First-principles data

PBEsol ΔSCF on HSE06 geometries run on nitrided Si(001)/SiO2 stack, Si atom (bonded to 1 O at 1.64 Å, 2 N at 1.76 to 1.82 Å and 1 Si at 2.44 Å; 1.3 Å into the amorphous SiO2 from the interface) in a stack (remark: atoms' shifts narrowly missed their lab check; one small model of the interface; the frozen core made Si's shifts 12% too large in test molecules; includes this model's interface dipole) finished: core-level shift (CLS) of Si 2p from its mean binding energy at interior sites of the silicon layer = 2.49 eV, initial-state Si 2p core-level shift with respect to the average line position in the Si interior = 1.50 eV, final-state contribution to the Si 2p core-level shift relative to the mean line inside the silicon = 0.99 eV
HSE06 ΔSCF run on SiO2 on (11-20) 4H-SiC, Si atom (bonded to 4 O at 1.61 to 1.64 Å; 2.8 Å from the defect's centre; 5.1 Å into the amorphous SiO2 from the interface) at an O vacancy (charge +2; 4.0 Å into the amorphous SiO2 from the interface) in a stack (remark: atoms' shifts narrowly missed their lab check; one small model of the interface; the frozen core made Si's shifts 12% too large in test molecules) finished: Si 2p CLS vs. the same atom with the defect absent = 1.28 eV
PBEsol ΔSCF on r²SCAN geometries run on diamond cubic Si (Fd-3m, cubic), (Ge_Si + N_Si) complex, charge +1, atom: Si with 1 N at 1.97 Å and 3 Si at 2.40 to 2.42 Å, 2.0 Å from the defect (remark: such values missed their lab check; one k-point can split like atoms by about 0.3 eV; the frozen core may make Si's shifts 10 to 20% too large; less sure, as charge may have moved towards the hole) finished: Si 2p core-level shift (CLS) referenced to the ideal bulk crystal = 1.27 eV